* cubic Gd$_{3}$ScO (Pm$\bar{3}$m): DFT-LDA (remark: not the ground state) magnetic moment 4.27 μB/atom
* Zr3B4 (Immm), on the lattice of Ti3B4: SG4 density of states N(E) averaged over approximately E$_{F}$ ± 0.2 eV 0.399 states/eV per atom
* orthorhombic Ba$_{2}$La$_{2}$AgAuSe$_{2}$Te$_{4}$ (Amm2): PET-OMAD-S (machine-learned potential) (remark: without LO-TO splitting) highest phonon wavenumber at q = 0 (without LO–TO splitting) 163 cm-1
* monoclinic BaAs$_{3}$ (C2/m), +0.8% biaxial strain in the (001) plane: HSE06 hybrid DFT mean atomic volume 28.1 Å³ per atom
* orthorhombic In$_{3}$TiAl$_{2}$Sb$_{6}$ (Pmm2): HISS maximum spin magnetic moment on a single atom 1.041 μB
* rhombohedral HfNbBN (R3m): DFT (PBEsol) density of states N(E) averaged over approximately E$_{F}$ ± 0.2 eV 0.369 states/eV per atom, average Fermi velocity 5.474 10⁵ m/s, shear modulus (VRH average) 158.2 GPa, isotropic Young's modulus in the Voigt–Reuss–Hill (VRH) scheme 393.4 GPa, c$_{11}$ 452.9 GPa, c$_{12}$ 151.5 GPa
* Ta2VGe6 (C222): WC density of states N(E) averaged over approximately E$_{F}$ ± 0.2 eV 0.455 states/eV per atom
* hexagonal Hf$_{2}$Zr$_{2}$Al$_{3}$ (P6/mmm): HSE06 hybrid DFT mean atomic volume 19.5 Å³ per atom
* FrInTe2 (P63/mmc): HSE12s computed energy band gap 1.07 eV
* tetragonal Sc$_{2}$S (P4/nmm), +0.75% biaxial strain in the (100) plane: HSE06 hybrid DFT density of states N(E) averaged over approximately E$_{F}$ ± 0.2 eV 0.544 states/eV per atom, E$_{strain}$ 0.864 meV/atom, ⟨σ$_{∥}$⟩ (tension positive) 0.964 GPa
* orthorhombic Al$_{2}$In$_{3}$N$_{5}$ (Imm2): DFT-LDA E$_{f}$ -0.74 eV per atom
* orthorhombic Ni$_{4}$SiGe (Imma): DFT (PBEsol) density of states N(E) averaged over approximately E$_{F}$ ± 0.4 eV 0.306 states/eV per atom
* TiS2 (P42/mnm): GFN1-xTB (tight binding) (remark: doubtful: it relaxed to a cell whose proportions differ from the given one's by over 8%; without LO-TO splitting) highest phonon wavenumber at q = 0 (without LO–TO splitting) 376 cm-1
* monoclinic AuCuGa$_{2}$Te$_{2}$Se$_{2}$ (C2): SOGGA mean atomic volume 25.0 Å³ per atom
* orthorhombic CdZn$_{7}$Se$_{2}$Te$_{6}$ (Pmm2), +1.6% biaxial strain in the (010) plane: Stillinger-Weber (force field) mean atomic volume 28.1 Å³ per atom
* Mn2As3P5 (P1): vdW-DF-cx (remark: doubtful: the gap is so narrow that the bands may be crossed or inverted) computed minimum direct band gap 0.293 eV